Calculated properties

Formula	Case	Method	Remark	Result
amorphous Al2O3 with 7.2 OH/nm²	reaction O-H* + MoOCl4 → O-MoOCl3* + HCl, 1.11 nm² cell	optB88-vdW//r²SCAN+rVV10	not checked against measurements; one patch of a glass that a learned potential made; other bonds change too; the slab has a lower form	energy of the adsorbed products relative to the separated reactants -1.65 eV; ΔE, separated reactants → separated products -1.11 eV; desorption energy of the gaseous by-product 0.54 eV
α-quartz SiO2(0001) slab with a geminal hydroxyl coverage of 9.7 OH/nm²	ordered monolayer of the silanetriol C11H26O3Si (O-H* + R-Si(OH)3 → O-Si(OH)2R* + H2O, R = undecyl), 3.25 molecules per nm², 2 per cell	rev-vdW-DF2	this kind of calculation missed its lab check; such changes were mostly too negative; the silanes aren't cross-linked; includes a rearrangement of the surface	work function shift ΔΦ on coating (vacuum-level step, excluding band bending) -0.31 eV